Calculated properties

Within DFT (PBEsol), CsCl-type lithium auride (Pm$\bar{3}$m) (+4.5% shear strain between [001] and [110]) (remark: doubtful) is found to have a mean Fermi velocity of 8.833 10⁵ m/s.

W$_3$Mo (Fm$\bar{3}$m) was studied in LDA (VWN) (remark: doubtful), where its mean Fermi velocity equals 5.252 10⁵ m/s.

omega-phase titanium (at 8 GPa) was studied in rev-vdW-DF2, where its mean Fermi velocity equals 2.470 10⁵ m/s.

Within LDA (VWN), manganese telluride (P6$_3$/mmc) (+1.5% shear strain between [0001] and [1-100]) is found to have a mean Fermi velocity of 3.007 10⁵ m/s and a largest spin moment on one atom of 3.670 μB. Experiment gives unstrained MnTe (NiAs type, P63/mmc) an ordered moment of 5 μB (for Mn).

InAg (P3m1) (-0.8% uniaxial strain along [0001]) was studied in r2SCAN meta-GGA, where its mean Fermi velocity equals 9.939 10⁵ m/s, its energy relative to the unstrained cell equals 0.386 meV/atom and its uniaxial stress, positive in tension equals -0.696 GPa.

Within r2SCAN+D4, bismuth monoselenide (Fm$\bar{3}$m) (remark: doubtful) is found to have a mean Fermi velocity of 10.27 10⁵ m/s.

Within DFT (PBE), hcp rhodium (P6$_3$/mmc) is found to have a mean Fermi velocity of 3.879 10⁵ m/s, a shear modulus (Hill average) of 102.2 GPa, a Young's modulus (Hill average) of 270.2 GPa, an elastic constant C11 of 419.3 GPa, an elastic constant C12 of 156.3 GPa and an elastic constant C13 of 172.5 GPa. As measured, Rh (Fm-3m) has a shear modulus of 153 GPa and a Young's modulus of 378.54 GPa.

CoPt (Pm-3m) (on the lattice of CoFe) was studied in DFT (PBE) (remark: doubtful), where its mean Fermi velocity equals 2.743 10⁵ m/s.

Within PBEsol+D3(BJ), sodium antimonide (Pmm2) (on the lattice of Ag3Sb) is found to have a mean Fermi velocity of 7.440 10⁵ m/s.

Within DFT (PBE), ZrSnGe$_2$ (P$\bar{4}$m2) is found to have a mean Fermi velocity of 3.487 10⁵ m/s.

Within DFT (PBEsol), beta-CuPd is found to have a mean Fermi velocity of 3.726 10⁵ m/s, a Drude plasma energy (mean over directions) of 5.942 eV and a resistivity times mean free path, ρλ (mean over directions) of 8.715 10⁻¹⁶ Ω m².

Within r2SCAN meta-GGA, fcc silver is found to have a mean Fermi velocity of 14.66 10⁵ m/s, a shear modulus (Hill average) of 30.41 GPa, a Young's modulus (Hill average) of 83.18 GPa, an elastic constant C11 of 126.4 GPa, an elastic constant C12 of 94.03 GPa and an elastic constant C44 of 46.33 GPa. Experimentally, it has a shear modulus of 30.3 GPa (fcc), a Young's modulus of 80 GPa (fcc, 293 K), a C11 of 124 GPa (fcc, 298 K), a C12 of 93.67 GPa (fcc, single crystal, 300 K) and a C44 of 46.1 GPa (A1, single crystal, 298 K, adiabatic).